## bcc Mo(110) metal-to-metal contact with an interfacial layer of melt-quenched MoO₂, ca. 10 Å thick, lowest-E of 3 small models, layers in order from the bottom up, parallel close-packed rows
r2SCAN + Landauer transport results
remark: this method missed its lab check on sharp joins of pure metals; a learned potential made the glass; the film has reacted with the leads
resistance–area product (RA): 15.3 fΩ m²
mean probability of electron backscattering at the interface: 94.7 %
Landauer conductance per unit area: 0.06184 ×10¹⁵ S/m²

## Cu/Cu via interface, fcc (001) on both sides, with 15.6 O atoms/nm² at the interface, bottom layer named first, in-plane close-packed directions parallel
PBEsol + Landauer transport results
remark: the same calculation in r2SCAN missed its lab check on sharp joins of pure metals; an idealized interface; its magnetic state is unsure; a lower structure may exist
resistance–area product (RA): 3.22 fΩ m²
mean probability of electron backscattering at the interface: 78.2 %
Landauer conductance per unit area: 0.2431 ×10¹⁵ S/m²

## hcp Ti(0001) (bottom) / RuAl(110) in the CsCl structure (top), from bottom to top, interface supercell of 10:6 surface cells, strain no more than 0.8%, close-packed rows 19° off those of the crystal before
LAK + Landauer transport results
remark: the same calculation in r2SCAN missed its lab check on sharp joins of pure metals; an idealized interface; may not be converged
resistance–area product (RA): 4.12 fΩ m²
mean reflection coefficient for electrons arriving from the bottom Ti layer: 70.8 %
R̄ for electrons incident from the upper RuAl: 86.1 %
Landauer conductance per unit area: 0.1902 ×10¹⁵ S/m²

## (111) fcc Rh/(0001) C40 VSi₂ heterojunction, bottom layer first, 3 lower to 1 upper surface cells, strain at most 1.4%, close-packed rows parallel
r2SCAN + Landauer transport results
remark: this method missed its lab check on sharp joins of pure metals; an idealized interface
resistance–area product (RA): 2.07 fΩ m²
mean reflection coefficient for electrons arriving from the bottom Rh layer: 87.8 %
R̄ for electrons incident from the upper VSi₂: 26.8 %
Landauer conductance per unit area: 0.2762 ×10¹⁵ S/m²

## Mo(110)/PtAl(001) contact (bcc Mo, B20 PtAl), from bottom to top, interface supercell of 20:6 surface cells, strain no more than 1%, close-packed rows 6° off those of the crystal before
PBEsol with spin–orbit coupling + Landauer transport results
remark: the same calculation in r2SCAN missed its lab check on sharp joins of pure metals; an idealized interface; sensitive to the cell, as the crystal has few channels
resistance–area product (RA): 7.25 fΩ m²
mean reflection coefficient for electrons arriving from the bottom Mo layer: 91.7 %
R̄ for electrons incident from the upper PtAl: 47.8 %
Landauer conductance per unit area: 0.09627 ×10¹⁵ S/m²

## Ir/Ir via interface, fcc (111) on both sides, with 12.1 Si atoms/nm² at the interface, listed bottom first, close-packed rows parallel across the junction, the two leads twinned
LAK + Landauer transport results
remark: the same calculation in r2SCAN missed its lab check on sharp joins of pure metals; an idealized interface
resistance–area product (RA): 1.05 fΩ m²
mean probability of electron backscattering at the interface: 66.1 %
Landauer conductance per unit area: 0.6305 ×10¹⁵ S/m²

## the hcp Ru(0001) / one sheet of graphene / hcp Ru(0001) junction, listed from the bottom up, matched at 13:16:13 surface cells, strained by up to 0.5%, each crystal's close-packed rows turned from the last one's by 14° then 14°, taking the sheet's zigzag rows
r2SCAN + Landauer transport results
remark: this method missed its lab check on sharp joins of pure metals; an idealized interface; a layer is distorted or partly rebuilt
resistance–area product (RA): 2.42 fΩ m²
mean probability of electron backscattering at the interface: 80.3 %
Landauer conductance per unit area: 0.3315 ×10¹⁵ S/m²

## asymmetric 38.8° grain boundary (-8 -11 10)/(16 -5 -2) (Σ95) in fcc Rh
PBEsol + Landauer transport results
remark: the same calculation in r2SCAN missed its lab check; a lower structure may exist
resistance–area product (RA): 0.450 fΩ m²
average probability that an electron coming from the (8̄ 1̄1 10) grain is reflected: 49.1 %
average probability that an electron coming from the (16 5̄ 2̄) grain is reflected: 52.1 %
Landauer conductance per unit area: 1.125 ×10¹⁵ S/m²

## Σ7 (321)[-111] symmetric tilt grain boundary in CsCl-type NiAl
PBEsol + Landauer transport results
remark: the same calculation in r2SCAN missed its lab check on pure metals' clean boundaries
resistance–area product (RA): 0.711 fΩ m²
mean probability of electron backscattering at the interface: 42.7 %
Landauer conductance per unit area: 0.6008 ×10¹⁵ S/m²

## C54 TiSi2(001) / one sheet of graphene / C54 TiSi2(001) junction, listed from the bottom up, matched at 1:4:1 surface cells, strained by up to 1.8%, each crystal's close-packed rows turned from the last one's by 29° then 29°, with a the shortest axis and c the longest, taking the sheet's zigzag rows
r2SCAN + Landauer transport results
remark: this method missed its lab check on sharp joins of pure metals; an idealized interface
resistance–area product (RA): 8.12 fΩ m²
mean probability of electron backscattering at the interface: 80.8 %
Landauer conductance per unit area: 0.09946 ×10¹⁵ S/m²

## the Σ13 (320) twin boundary in B20 CoSi
LDA + Landauer transport results
remark: the same calculation in r2SCAN missed its lab check on pure metals' clean boundaries; sensitive to the cell, as the crystal has few channels; its magnetic state is unsure
resistance–area product (RA): 45.2 fΩ m²
mean probability of electron backscattering at the interface: 78.0 %
Landauer conductance per unit area: 0.01727 ×10¹⁵ S/m²

## bcc Mo(110) / 3 atomic planes of N-terminated rock-salt TiN(111) / hcp Ru(0001) junction, written from the bottom layer up, lattice-matched with 14:12:15 surface cells, strains up to 3.8%, close-packed rows misoriented by 0° at the lower interface and 19° at the upper
LAK + Landauer transport results
remark: the same calculation in r2SCAN missed its lab check on sharp joins of pure metals; an idealized interface
resistance–area product (RA): 3.51 fΩ m²
mean reflection coefficient for electrons arriving from the bottom Mo layer: 79.6 %
mean electron reflection probability for incidence from the upper Ru: 86.0 %
Landauer conductance per unit area: 0.2359 ×10¹⁵ S/m²

## the Σ17 (334)[1-10] symmetric tilt grain boundary in fcc Au
PBEsol + Landauer transport results
remark: the same calculation in r2SCAN missed its lab check; a lower structure may exist; may depend on the cell's size; the boundary changed form in its last relaxation
resistance–area product (RA): 0.200 fΩ m²
mean probability of electron backscattering at the interface: 14.5 %
Landauer conductance per unit area: 0.7221 ×10¹⁵ S/m²

## asymmetric 27.8° grain boundary (2 -8 7)/(-10 4 1) (Σ13) in fluorite CoSi2
LAK + Landauer transport results
remark: the same calculation in r2SCAN missed its lab check on pure metals' clean boundaries; a lower structure may exist; a form of nearly equal energy has another resistance
resistance–area product (RA): 2.14 fΩ m²
average probability that an electron coming from the (2 8̄ 7) grain is reflected: 63.2 %
average probability that an electron coming from the (1̄0 4 1) grain is reflected: 62.9 %
Landauer conductance per unit area: 0.2942 ×10¹⁵ S/m²

## bcc-W(110)/rs-TaN(111)/bcc-W(110) with an N-terminated, 7-atomic-layer TaN film, written from the bottom layer up, lattice-matched with 6:5:6 surface cells, strains up to 1.3%, close-packed rows misoriented by 19° at the lower interface and 19° at the upper
PBEsol with spin–orbit coupling + Landauer transport results
remark: the same calculation in r2SCAN missed its lab check on sharp joins of pure metals; an idealized interface; a lower structure may exist
resistance–area product (RA): 3.77 fΩ m²
mean probability of electron backscattering at the interface: 73.8 %
Landauer conductance per unit area: 0.1958 ×10¹⁵ S/m²

## Σ29 (423)[11-2] symmetric tilt grain boundary in CsCl-type RuAl
LAK + Landauer transport results
remark: the same calculation in r2SCAN missed its lab check on pure metals' clean boundaries
resistance–area product (RA): 1.15 fΩ m²
mean probability of electron backscattering at the interface: 61.3 %
Landauer conductance per unit area: 0.5311 ×10¹⁵ S/m²